Computed values

Compound  Symmetry  Case  Functional  Remark  Result
N2H4 adsorbed on the (111) face of iridium after preadsorption of 1.2 C5H4CH3 groups per nm²  -  A = 1.61 nm²  r²SCAN+rVV10//rev-vdW-DF2  the same calculation in rev-vdW-DF2 missed its lab check on clean surfaces; the clean surface's cell may differ in width  shift in adsorption energy vs. the clean surface (positive if weaker) 0.36 eV
a-Ga2O3  -  O atom (bonded to 3 Ga at 1.84 to 2.01 Å) (the higher in coupling of 2 such), pristine structure from quench run 3  HSE06 on r²SCAN geometries  such values missed their lab check; a learned potential made the glass  ¹⁷O quadrupolar coupling constant C_Q 6.24 MHz
amorphous In-Ga-Zn oxide (In:Ga:Zn = 3:1:2)  -  In atom (bonded to 6 O at 2.09 to 2.31 Å), defect-free, quenched sample 1  LAK on r²SCAN geometries  such values missed their lab check, which had only other elements; a learned potential made the glass  ¹¹⁵In nuclear quadrupole coupling constant (C_Q) 207 MHz
InSb  -  Si on the In site (Si_In)  DD-RSH-CAM + a hydrogenic model with r²SCAN's band mass  an unsure finite-size correction; spin-orbit coupling matters here, and is left out; this method missed its lab check  donor level (0/+) above Ev 0.44 eV; donor level (0/+) below Ec 0.00 eV
single Ru adatom at the triangular-microfacet B-type step edge of Ru(0001), Sb-substituted at every third edge site  -  -  RPBE  the same calculation in r2SCAN+rVV10 missed its lab check on metal adatoms; the adatom is metastable, as it's lower once it enters or rearranges the surface; functionals disagree on its spin; the added element's arrangement is assumed  adatom binding energy at the foot of the step, relative to the free atom (negative if bound) -5.135 eV
individual Cu atom on the (100) surface of Al  -  -  transition-state theory on RPBE with r²SCAN+rVV10's prefactor  the same calculation in r2SCAN+rVV10 missed its lab check on barriers; the prefactor is assumed, and may be tenfold off  exchange frequency per pathway with a surface atom at 25 °C 6e+06 s⁻¹; exchange frequency per pathway with a surface atom at 100 °C 9.2e+07 s⁻¹; exchange frequency per pathway with a surface atom at 250 °C 2.1e+09 s⁻¹; exchange frequency per pathway with a surface atom at 400 °C 1.2e+10 s⁻¹
a-InGaZnO4 (low density, 5.24 g/cc)  -  O atom (bonded to 2 In and 1 Zn; 3.59 Å from the defect) at an O vacancy holding one H (charge +1; as H on metal; the missing O was bonded to 2 Ga and 1 Zn; nearest metals Ga at 1.8 Å, Ga at 2.1 Å, Zn at 2.7 Å, In at 3.6 Å and In at 3.9 Å)  LAK on r²SCAN geometries  such values missed their lab check; a learned potential made the glass  ¹⁷O quadrupolar coupling constant C_Q 3.34 MHz
monoclinic HfO2  #14  Ti–vacancy complex (Ti_Hf–Vac_O), charge -1, spin 1/2, on the O site with 3 Hf at a mean 2.08 Å, about C1 symmetry, nucleus: O with 3 Hf at 2.10 to 2.18 Å and 1 Ti at 2.41 Å, 2.41 Å from the atom with the most spin  DD-PBE0 on HSE06 geometries  -  isotropic part of the ¹⁷O hyperfine tensor -5.37 MHz; A_dip(¹⁷O) (A∥ = A_iso + 2A_dip) -0.68 MHz; ¹⁷O nuclear quadrupole coupling e²Qq/h -0.70 MHz; local spin population from Voronoi analysis 0.009 electrons
tetragonal Cu2Sb  #129  r2SCAN-relaxed structure  HSE06 + Boltzmann transport with a constant mean free path  not checked against measurements  orbital contribution to the transverse MR ratio (3-axis avg., B·λ = 100 T·nm) 1.1 %; orbital contribution to the transverse MR ratio (3-axis avg., B·λ = 1000 T·nm) 32 %; longitudinal orbital magnetoresistance Δρ/ρ at Bℓ = 100 T nm, averaged over three axes 0.45 %; longitudinal orbital magnetoresistance Δρ/ρ at Bℓ = 1000 T nm, averaged over three axes 13 %
MgO  -  H interstitial (H_i), charge -1, atom: O with 6 Mg at 1.97 to 2.24 Å, 2.1 Å from the defect  DFT-r2SCAN  -  ground-state q_Bader(O) -1.66 e; defect-induced change in the Bader charge on oxygen 0.01 e
Al(C2H5)Br* → AlBr* + C2H5* on Al-terminated Al3Ti(110)  -  -  harmonic transition-state theory on optB88-vdW//rev-vdW-DF2  the same calculation in rev-vdW-DF2 missed its lab check on barriers  log10 of the forward rate constant in s⁻¹ at 200 °C 7.8; log10 of the forward rate constant in s⁻¹ at 300 °C 8.6; log10 of the forward rate constant in s⁻¹ at 400 °C 9.1; log10 of the reverse reaction rate per site in s⁻¹ at unit coverages and 300 °C 12.3
*MoOCl → *MoO + *Cl over Mo(321)  -  -  harmonic transition-state theory on RPBE//rev-vdW-DF2  -  log10 of the forward rate constant in s⁻¹ at 200 °C 11.1; log10 of the forward rate constant in s⁻¹ at 300 °C 11.3; log10 of the forward rate constant in s⁻¹ at 400 °C 11.5; log10 of the reverse reaction rate per site in s⁻¹ at unit coverages and 300 °C 6.7
4H-SiC  -  O–vacancy complex (O_C–Vac_Si), hexagonal C site plus cubic (k) Si site, M(q = -1) = 1 μ_B, M(q = -2) = 0 μ_B  DD-r²SCAN + one-dimensional multiphonon theory with HSE06 coupling  such values missed their lab check badly, and real capture can be far faster  direct nonradiative multiphonon electron capture cross section at room temperature, initial charge state -1 1.2e-19 cm²
O interstitial in amorphous In-Zn-O (In:Zn = 1:3)  -  charge 0, as a peroxide ion, with O bonded to Zn at 2.00 Å, Zn at 2.08 Å, Zn at 2.22 Å, and O bonded to Zn at 2.04 Å, In at 2.13 Å, Zn at 2.13 Å  DFT-r2SCAN  a learned potential made the glass  O–O bond distance 1.513 Å; harmonic frequency of the defect's highest localized mode with the host clamped 808 cm⁻¹; average partial charge of that oxygen from Bader analysis -0.72 e
surface reaction RhF6(ads) + BH2(ads) → RhF5(ads) + BH2F(ads) on Rh(111)  -  -  harmonic transition-state theory on rev-vdW-DF2  this method missed its lab check on barriers; further bonds break past the saddle  log10 of the forward rate constant in s⁻¹ at 200 °C, per site at unit coverages 8.6; log10 of the forward rate constant in s⁻¹ at 300 °C, per site at unit coverages 9.4; log10 of the forward rate constant in s⁻¹ at 400 °C, per site at unit coverages 9.9; log10 of the reverse reaction rate per site in s⁻¹ at unit coverages and 300 °C 2.3
ZrO2 in the polar orthorhombic Pca2_1 phase  -  (111) film, ε_biax = 0%, homogeneous ferroelectric switching, oxygen-crossing path, Pbcm intermediate structure  r²SCAN+rVV10  this method missed its lab check; real films switch at far lower fields  Ec,int from the path's maximum slope, forward direction 13.9 MV/cm; Ec (intrinsic, max. path slope, backward) 13.9 MV/cm
Cl-terminated Ge(100)-(2×1) (one Cl per dimer atom)  -  recoil ejection of GeCl from the surface, recoil group: whole GeCl, direction: outward normal, Ge-Ge bonds to surface: 3, depth of group's Ge below highest atom: 2.03 Å, cell: 1.28 nm², temperature: 0 K  DFT-r2SCAN  Bader's method divides the host's own bonds unreliably  net Bader charge of the kicked germanium atom prior to recoil 0.48 e; average QTAIM charge of the Ge atoms directly bonded to it before the impulse 0.15 e
gas-phase dissociative ionization e⁻ + Sc(MeCp)2 → Sc(MeCp)⁺ + MeCp + 2 e⁻  -  -  B2GP-PLYP-D3(BJ)//ωB97X-D3(BJ)  not checked against measurements  Eth (thermochemical, 0 K) 9.98 eV
near-interface Si dangling bond with three N back-bonds at Si3N4 on both polar faces of Al0.25Ga0.75N  -  5.1 Å into the amorphous Si3N4 from interface 2, the N face, (000-1), of Al0.25Ga0.75N against Si3N4, total charge 0, reaction: Si-H + HF → Si-F + H2  RPBE  one path at one site in one model; not checked against measurements  activation energy of the forward reaction 1.57 eV; reverse barrier 0.59 eV; EFS − EIS 0.98 eV
amorphous In-Ga-Zn oxide (In:Ga:Zn = 2:3:1)  -  O atom (bonded to 2 In and 1 Ga; 2.10 Å from the defect) at interstitial H (charge +1; as a hydroxyl; nearest metals In at 2.7 Å, In at 2.8 Å, In at 2.9 Å, In at 2.9 Å and In at 3.0 Å)  DFT-r2SCAN  not checked against measurements; a learned potential made the glass; without the cell's charged background, about 0.2 eV higher per unit of positive charge; with the core hole its sign may differ  O 1s binding energy shift in the initial-state approximation, relative to the O mean in the pristine film 0.30 eV; O 1s binding energy shift in the initial-state approximation, relative to the same atom without the defect 0.21 eV
α-cristobalite SiO2(101) with 4.9 single silanols per nm²  -  gain peak (mostly the Si-H stretch of SiH3 bonded to O; the lower in wavenumber of 2 such) in the infrared difference spectrum (after less before, reacting groups only, field normal to the surface, 20 cm-1 line width) of the step O-H* + SiH3(NiPr2) → O-SiH3* + HNiPr2, 1.6 nm² cell  r²SCAN+rVV10  not checked against measurements; the product may have lower forms  IR intensity increase ΔI per cell, as one line of the same peak height 13 km/mol
Cu interstitial in a-Al2SiO5  -  +2 charge state, Fermi level at the middle of the gap, averaged over supercells using the most stable site in each  DFT-r2SCAN  not checked against measurements; a learned potential made the glass  incorporation energy with respect to bulk Cu 2.87 eV; insertion energy relative to an isolated Cu atom -1.03 eV
ZrP  Fm-3m  -  TASK  not checked against measurements  ballistic conductance per unit area across the (001) plane 0.710 ×10¹⁵ S/m²; ballistic conductance per unit area across the (110) plane 0.803 ×10¹⁵ S/m²; ballistic conductance per unit area across the (111) plane 0.842 ×10¹⁵ S/m²; direction-averaged specific Sharvin conductance 0.797 ×10¹⁵ S/m²
bare W(110) surface  -  S atom (in CH3O2S; bonded to 2 O and C, and to W of the surface) of reacted MeSO3H (split into CH3O2S (on W) and OH (on W)), θ = 0.88 nm⁻²  r²SCAN ΔSCF on r²SCAN+rVV10 geometries  its lab check passed, but had no case like this; other products may be lower  sulfur 2p3/2 electron binding energy below the Fermi level after calibration against a single experimental peak 166.45 eV